Computed values

r²SCAN predicts that a (011)-oriented B₁₂H₁₀Mg surface [Imma] has a surface energy σ of 0.42 J/m^2.
r²SCAN predicts that Mg₂O₄Ta [P1] has a computed band-gap energy of 0.86 eV.